MnAu₉Ag₂ (space group P4/mmm), neutral Mn-on-Au antisite (Mn_Au) (site 3 of 4), calculated in a cell of 24 atoms
functional: DFT (r2SCAN)
remark: not the ground state
density of states within about 0.4 eV of the Fermi level: 0.300 states/eV per atom
spin polarisation near the Fermi level: -9.50 %
net spin moment of the cell: 13.67 μB
largest spin moment on one atom: 4.459 μB

TiIrCo4 (space group F-43m), Nb substituting for Ti, 25% Nb
functional: BEEF-vdW
density of states within about 0.4 eV of the Fermi level: 1.252 states/eV per atom
spin polarisation near the Fermi level: -55.47 %
net spin moment of the cell: 23.62 μB
largest spin moment on one atom: 1.498 μB

ditungsten boride (space group I4/mcm)
functional: vdW-DF-cx
density of states within about 0.4 eV of the Fermi level: 0.551 states/eV per atom

Mg₂FeCo₃ (space group R3̄m), Ni at the Co position (Ni_Co), 1 out of 12
functional: DFT-PBEsol
density of states within about 0.4 eV of the Fermi level: 1.081 states/eV per atom
spin polarisation near the Fermi level: -39.14 %
net spin moment of the cell: 21.41 μB
largest spin moment on one atom: 2.209 μB

L21 NbNi₂Sn
functional: DFT (r2SCAN)
density of states within about 0.4 eV of the Fermi level: 0.613 states/eV per atom

Hf5Co2Pt (space group Fmmm), Cu substituting for Co, 1 in 8
functional: DFT (r2SCAN)
density of states within about 0.4 eV of the Fermi level: 0.951 states/eV per atom

C15 LaRh2 (space group Fd-3m)
functional: LDA (VWN)
remark: doubtful: the average over energy may be far from the value at the Fermi level itself, and can even change the other way
density of states within about 0.4 eV of the Fermi level: 0.764 states/eV per atom

Pt₂Cu₃Zn₃ (space group Pmmm), neutral Cu-on-Pt antisite (Cu_Pt), calculated in a cell of 32 atoms
functional: r²SCAN+SOC
density of states within about 0.4 eV of the Fermi level: 0.306 states/eV per atom

iridium, Co at a substitutional site (Co_Ir), 12.5% Co doping
functional: DFT-PBEsol
remark: doubtful
density of states within about 0.4 eV of the Fermi level: 1.149 states/eV per atom
net spin moment of the cell: 1.317 μB
largest spin moment on one atom: 0.965 μB

La₂PdSb₂ (space group P6₃mc), neutral Pd self-interstitial (Pdᵢ), calculated in a cell of 40 atoms
functional: BLYP
density of states within about 0.4 eV of the Fermi level: 0.240 states/eV per atom

TaMo₃S₇Te (space group P3m1)
functional: N12
density of states within about 0.4 eV of the Fermi level: 0.246 states/eV per atom

Cu₂Sn (space group P4/nmm), Cd at the Sn position (Cd_Sn), 1 out of 8
functional: r²SCAN+SOC
density of states within about 0.4 eV of the Fermi level: 0.313 states/eV per atom

Rh₃Sn (space group Pm3̄m), Zn at the Sn position (Zn_Sn), 11.1% Zn doping
functional: rMS-RPBEl
density of states within about 0.4 eV of the Fermi level: 1.010 states/eV per atom

Ga₂SnBi₂ (space group I4/mmm), Sb at the Bi position (Sb_Bi), 1 out of 10
functional: DFT (r2SCAN)
density of states within about 0.4 eV of the Fermi level: 0.501 states/eV per atom

Hf₄TaNb₃N₈ (space group Pm), W at the Hf position (W_Hf) (site 3 of 4), 1 out of 8
functional: r²SCAN+rVV10+SOC
density of states within about 0.4 eV of the Fermi level: 0.251 states/eV per atom

Sr3Nb2O7 (space group I4/mmm)
functional: HISS
density of states within about 0.4 eV of the Fermi level: 0.191 states/eV per atom